Calculated properties

Task: estimate the DFT-r2SCAN result for a Sr atom occupying a B lattice site in c-boron arsenide.
Answer: closest strontium–arsenic distance, charge state +1 2.51 Å, displacement of Sr from the lattice site in charge state +1 0.94 Å, closest strontium–arsenic distance, charge state 0 2.53 Å, displacement of Sr from the lattice site in charge state 0 0.94 Å, closest strontium–arsenic distance, charge state -1 2.60 Å and displacement of Sr from the lattice site in charge state -1 0.94 Å